DFT results

Task: estimate the r²SCAN molecular dynamics result for one impact of a neutral 5 eV Ar atom on graphite(0001) (incident at 60° from the normal, on a line that passes 1.42 Å from C at the top and 1.17 Å from C at the top, slab at 0 K) (remark: the total energy wasn't well conserved; one trajectory, not a mean).
Answer: maximum C recoil energy in the slab 0.17 eV